Q: What does RPBE on rescaled r2SCAN geometries give for the bound vacancy–iodine pair in metallic rhodium (Rh) [Fm3̄m] (I next to 12 Rh, including the vacancy's formation, I taken from HI with release of H2) (remark: not checked against measurements)?
A: The solution energy (without zero-point energy) is 2.66 eV and the solution energy (with zero-point energy from r2SCAN) is 2.68 eV.

Task: estimate the r2SCAN+rVV10 result for a free-standing (111) slab of polar orthorhombic (Pca21) HfO₂ with 3 cation layers (polar axis c, with 4 H2O taken up on each face per 45 Å² cell) (remark: not checked against measurements).
Answer: effective coordination number in cation layer 1 (counted from the polarization's positive face) 6.4, effective coordination number in cation layer 2 (counted from the polarization's positive face) 6.6 and effective coordination number in cation layer 3 (counted from the polarization's positive face) 6.7

Task: estimate the rev-vdW-DF2 on r2SCAN+rVV10 geometries result for one Sr atom on free-standing monolayer 1H-MoS2 with one Mo vacancy (remark: not checked against measurements; leaving the opening costs more).
Answer: barrier to pass through the sheet from where it lands 1.00 eV

Q: What does RPBE//rev-vdW-DF2 give for the elementary step *NH₃ + *O → *NH₂ + *OH on the Si-terminated RhSi(011) surface (MnP structure, b < a < c) (remark: a lower minimum lies just before the saddle; the top lies below the separated reactants or products)?
A: The activation barrier from the separately adsorbed reactants is -0.63 eV.

Q: What does RPBE//r2SCAN+rVV10 give for the reaction Al (adatom) + In (top layer) → Al (top layer) + In (adatom) (an adatom's exchange into the top layer) on clean InAs(110) (1.57 nm² cell) (remark: not checked against measurements; its electronic state is in doubt)?
A: The activation barrier is 0.57 eV and the reverse barrier is 1.49 eV.

Q: What does transition-state theory on r2SCAN+rVV10 give for the reaction Ru(tmm)(CO)3 → Ru(tmm)(CO)2* + CO* (Ru(tmm)(CO)3 = tricarbonyl(trimethylenemethane)ruthenium) at a full inhibitor layer of 1-hexyne (bound by BuCCH → C6H9* + ½ H2; 6.3 per nm²), less one molecule per cell, on bare (0001) face of ruthenium (1.57 nm² cell, gas at 10 Pa) (remark: not checked against measurements; from a constrained structure, not a true saddle; other bonds change too; the final products' energy is unknown; the top may be a constrained point on the way into the layer; with estimated vibrations)?
A: The log10 of the net rate per site in s⁻¹, ignoring competing reactions (150 °C) is -36.0, the log10 of the net rate per site in s⁻¹, ignoring competing reactions (250 °C) is -29.3 and the log10 of the net rate per site in s⁻¹, ignoring competing reactions (350 °C) is -24.8.

Task: estimate the ωB97M-V//ωB97X-D3(BJ) result for gaseous Zn(EtCp)2 (name: bis(ethylcyclopentadienyl)zinc).
Answer: change in the cation's energy on relaxing from the neutral's geometry -0.35 eV

Q: What does r2SCAN+rVV10 + SOC give for Au substitutional at the W site of freestanding single-layer 2H-WSe₂ (remark: its spin or shape changed in this method; such values missed their lab check)?
A: The transition level above valence band (+1/0) is 0.10 eV, the transition level below conduction band (+1/0) is 1.31 eV and the transition level relative to the vacuum level (+1/0) is -4.99 eV.

Task: estimate the ωB97M-V/SMD//B3LYP-D4 with no outer waters result for the aqueous conversion of [Cu(HO2)2(H2O)3] (square pyramidal, doublet, ligand bound by 2 O, protonated at O ×2) to [Cu(HO2)2(H2O)4] (octahedral, doublet, ligand bound by 2 O, protonated at O ×2) (balanced by liquid water; ligand, in any protonation state: peroxide) (remark: not checked against measurements).
Answer: standard Gibbs energy change at 25 °C 9.2 kJ/mol

Task: estimate the r2SCAN with HSE06 band edges result for Ru replacing B (RuB) in zincblende boron monophosphide [F4̄3m].
Answer: highest stable charge 1 e and lowest stable charge -1 e

Q: What does r2SCAN give for Ce-substituted SnO₂ (P42/mnm, 2.08% of the Sn sublattice, dopant concentration 5.7×10²⁰ cm⁻³) (periodic array of neutral dopants, at the undoped r2SCAN lattice, no spin-orbit coupling) (remark: not checked against measurements)?
A: The mean energy of the Ce f level in the conduction band (above the valence band edge) is 2.76 eV, the bottom of the Ce f level in the conduction band (above the valence band edge) is 2.37 eV, the top of the Ce f level in the conduction band (above the valence band edge) is 3.2 eV, the filling of the Ce f level in the conduction band is 0.0 % and the share on Ce of the Ce f level in the conduction band is 90 %.

Q: What does r2SCAN give for Si occupying one Ti lattice site in an orthorhombic-phase Hf₀.₅Zr₀.₅O₂ stack with TiN(111) top and bottom electrodes and excess O at an areal density of 5.6 nm⁻² (in the electrode's outer plane at interface 1, at a site bonded to 3 N + 3 O, 6.3×10¹³ per cm²) (remark: one site in one model)?
A: The length of the Si atom's shortest bond, to N is 1.78 Å and the Bader charge of the Si atom is 3.12 e.